DFT results

Formula & Symmetry & System & observed & Method & Remark & Result \\
\hline
Sr3HfTi2O9 & P4/mmm & - & - & HSEsol & - & calculated smallest direct gap 3.509 eV \\
K2LiVS4 & Fddd & ε_biax = +2% in the (001) plane, all other strains zero & - & PBEsol+U & - & hole mass (harmonic mean over directions) 1.818 m_e \\
Nb5Al2C3 & R-3m & - & - & SevenNet-l3i5 (machine-learned potential) & - & bulk modulus 184 GPa \\
Pt6PbSi2 & P-62m & - & - & r²SCAN & doubtful: it includes the strain energy of another functional's geometry & energy of formation -0.33 eV/atom \\
Ti2HfCN2 & P3m1 & +2.4% biaxial strain in the (0001) plane, other dimensions held & - & GGA-PBEsol & - & calculated band gap 0.00 eV \\
L12 ZrIr3 & Pm-3m & +1% biaxial strain in the (001) plane, other dimensions held & - & MACE-MPA-0 (machine-learned potential) & without LO-TO splitting & top optical phonon 180 cm-1 \\
Ta3Ga2 & P4/mbm & (110) in-plane biaxial strain of -1% & - & GGA-PBE & - & lattice constant a 6.896 Å; lattice constant c 3.480 Å; density 13.69 g/cm³; mean distance to the nearest neighbour 2.566 Å; shortest distance from Ta to its first shell of neighbours 2.596 Å; longest distance from Ta to its first shell of neighbours 2.740 Å \\
AlBN2 & P3m1 & - & - & GGA-PBEsol & - & lowest optical phonon at the zone centre (negative if imaginary) 117.8 cm⁻¹; mean electronic relative permittivity 4.883; long-wavelength refractive index (mean over directions) 2.210; birefringence (extraordinary less ordinary index) 0.009 \\
Ga3PAs2 & Cm & ε_[010] = +1%, uniaxial & - & MACE-MPA-0 (machine-learned potential) & - & volume 22.8 Å³/atom \\
ordered Ta0.25Nb0.75Co2 & R3m & (0001) in-plane biaxial strain of +2% & - & GGA-PBE & - & strain normal to the (0001) plane -1.327 % \\
TaW5N6 & Pm & (001) in-plane biaxial strain of +0.8% & - & r²SCAN & - & volume 10.4 Å³/atom \\
Na2FeCdAs2 & P-4m2 & (110)-layered antiferromagnetic order & - & GGA-PBEsol & - & largest spin moment on one atom 2.818 μB; energy relative to the ferromagnetic start -78.97 meV per Fe atom \\
Si2CGe & Pm & - & - & r²SCAN & - & density of states within about 0.4 eV of the Fermi level 0.105 states/eV per atom \\
Zn2HgSn & Cm & - & - & MACE-MPA-0 (machine-learned potential) & - & bulk modulus 44 GPa \\
wurtzite GaN & P6_3mc & (11-20) in-plane biaxial strain of +1.6% & - & PET-MAD-S 1.6+D3(BJ) (machine-learned potential) & - & energy relative to the unstrained cell 7.092 meV/atom; mean in-plane stress, positive in tension 6.188 GPa \\
In2S3 & Cc & - & In2S3 (β, I41/amd): smallest direct gap 2.03 eV (300 K, optical) & HSE & - & calculated smallest direct gap 2.661 eV \\